According to r²SCAN, Ag₂Zn₉Al (P4/mmm) has an interband ε2 (0.5 eV) of 155, an interband ε2 (0.75 eV) of 116, an interband ε2 (1 eV) of 60, an interband ε2 (1.25 eV) of 32, an interband ε2 (1.5 eV) of 20 and an interband ε2 (2 eV) of 10.
At the r²SCAN level, Sr3Ga3Al8 (Immm) shows an interband ε2 (3 eV) of 17 and an interband ε2 (5 eV) of 3.7.
According to r²SCAN, BaAgAl2 (R-3m) has an interband ε2 (3 eV) of 10 and an interband ε2 (5 eV) of 4.8.
According to r²SCAN, Mn3GeN (Pm-3m) has an interband ε2 (3 eV) of 12 and an interband ε2 (5 eV) of 7.5.
At the r²SCAN level, Ba₂In₄Ga₃Al (P4̄m2) shows an interband ε2 (0.5 eV) of 47, an interband ε2 (0.75 eV) of 30, an interband ε2 (1 eV) of 22, an interband ε2 (1.25 eV) of 27, an interband ε2 (1.5 eV) of 27 and an interband ε2 (2 eV) of 27.
According to r²SCAN, YNiGa2 (Cmcm) has an interband ε2 (0.5 eV) of 42, an interband ε2 (0.75 eV) of 29, an interband ε2 (1 eV) of 20, an interband ε2 (1.25 eV) of 24, an interband ε2 (1.5 eV) of 30 and an interband ε2 (2 eV) of 19.
According to r²SCAN, Ca₂ZnGe₃ (Pmm2) has an interband ε2 (0.5 eV) of 25, an interband ε2 (0.75 eV) of 25, an interband ε2 (1 eV) of 17, an interband ε2 (1.25 eV) of 11, an interband ε2 (1.5 eV) of 9.9 and an interband ε2 (2 eV) of 10.
According to r²SCAN, La₂PdZn₃ (Pmm2) has an interband ε2 (3 eV) of 7.2 and an interband ε2 (5 eV) of 6.2.
According to r2SCAN+rVV10, Sr₂Au₃ZnSb₄ (P4̄m2) has an interband ε2 (3 eV) of 14 and an interband ε2 (5 eV) of 6.4.
At the r²SCAN level, Sc₂Ru₆BC (Fm3̄m) shows an interband ε2 (3 eV) of 29 and an interband ε2 (5 eV) of 8.4.
According to r²SCAN, Y₃Pd₁₂Sn (P4/mmm) has an interband ε2 (0.5 eV) of 39, an interband ε2 (0.75 eV) of 32, an interband ε2 (1 eV) of 19, an interband ε2 (1.25 eV) of 15, an interband ε2 (1.5 eV) of 21 and an interband ε2 (2 eV) of 20.
At the r²SCAN level, HfPtAu₂ (Pmmn) shows an interband ε2 (0.5 eV) of 47, an interband ε2 (0.75 eV) of 28, an interband ε2 (1 eV) of 24, an interband ε2 (1.25 eV) of 19, an interband ε2 (1.5 eV) of 16 and an interband ε2 (2 eV) of 14.
At the r²SCAN level, La₆RuIr (R3̄) shows an interband ε2 (0.5 eV) of 68, an interband ε2 (0.75 eV) of 37, an interband ε2 (1 eV) of 38, an interband ε2 (1.25 eV) of 33, an interband ε2 (1.5 eV) of 24 and an interband ε2 (2 eV) of 17.
According to r²SCAN, Zr₃N₂ (R3̄m) has an interband ε2 (0.5 eV) of 56, an interband ε2 (0.75 eV) of 46, an interband ε2 (1 eV) of 37, an interband ε2 (1.25 eV) of 34, an interband ε2 (1.5 eV) of 25 and an interband ε2 (2 eV) of 16.
At the r²SCAN level, BaPdPtGa₃ (Cmcm) shows an interband ε2 (3 eV) of 9.9 and an interband ε2 (5 eV) of 5.3.
According to r²SCAN, AgAu₅ (Amm2) has an interband ε2 (3 eV) of 7.2 and an interband ε2 (5 eV) of 4.4.